Calculated properties

| Compound | Symmetry | System | Functional | Remark | Result |
|---|---|---|---|---|---|
| rutile GeO2 | P42/mnm | N on O's site, charge +2, spin 1/2, about C1 symmetry, nucleus: Ge with 5 O at 1.83 to 1.91 Å and 1 N at 2.04 Å, 2.04 Å from the atom with the most spin | r2SCAN on HSE06 geometries | this charge is never the stable one | quadrupole coupling eQVzz/h of ⁷³Ge 13.4 MHz; net spin on the atom (in its Voronoi cell) -0.005 electrons |
| low quartz (SiO₂) | - | Ge–Ge complex (Ge_Si–Ge_Si), charge -1, spin 1/2, about C1 symmetry, nucleus: Ge with 4 O at 1.79 to 1.92 Å, part of the defect and with the most spin | PBEsol on HSE06 geometries | this charge is never the stable one; the sign means little, as η is near 1 | quadrupole coupling eQVzz/h of ⁷³Ge -27.0 MHz |
| sapphire (Al₂O₃) | - | vacancy–Ge complex (V_O–Ge_Al), charge -2, spin 1/2, about C1 symmetry, nucleus: Ge with 2 O at 2.13 to 2.41 Å and 2 Al at 2.34 to 2.36 Å, part of the defect and with the most spin | PBEsol on HSE06 geometries | the sign means little, as η is near 1 | quadrupole coupling eQVzz/h of ⁷³Ge 198 MHz |